First-principles data

Compound; Case; Functional; Remark; Result
slab model of the orthorhombic Pca21 ZrO₂ (111) surface (free-standing, 5 cation layers); polar axis [001], 1 added O (peroxo) per side per 46 Å² cell; r2SCAN+rVV10; "not checked against measurements; includes the effect of the field from its faces' net charge; it may have no barrier to the lower form; only metastable"; "surface excess energy per unit area relative to the parent crystal and gaseous O₂ at 0 K, averaged over both sides 1.674 J/m²; E_form from bulk monoclinic P21/c and free molecular O₂ at 0 K 512.7 meV per cation; oxygen adsorption energy E_ads per adatom in the peroxo configuration, with respect to the clean film and O₂ (exothermic if negative) 0.242 eV; ΔE above the lowest-energy configuration found for the same film 36 meV per cation"
isolated HfO₂(111) slab of 5 cation planes built from the cubic P-43m phase; 2 H₂O(ads) per side per cell, cell area 44 Å²; r2SCAN+rVV10; "not checked against measurements; the film left that phase as it relaxed, and what it became depends on the search"; "surface excess energy per unit area relative to the parent crystal and gaseous H₂O at 0 K, averaged over both sides 0.276 J/m²; E_form from bulk monoclinic P21/c and free molecular H₂O at 0 K 228.7 meV per cation"